Os2Si (space group Pbam); DFT (r2SCAN); energy of formation -0.20 eV per atom
ZnMn4O5 (space group P63mc); r2SCAN+U; energy of formation -1.91 eV per atom
RbNbO3 (space group P4mm); DFT (r2SCAN); energy of formation -2.72 eV per atom
Li5BiO (space group P4/nmm); DFT (r2SCAN); energy of formation -0.89 eV per atom
YNi2 (space group P63/mmc); DFT (r2SCAN); energy of formation -0.34 eV per atom
Hf3WN6 (space group Ia-3); r2SCANh; energy of formation -1.44 eV per atom
YPSe3 (space group P21); r2SCAN+rVV10; energy of formation -1.09 eV per atom
SrNbO2 (space group R-3); DFT (r2SCAN); energy of formation -2.41 eV per atom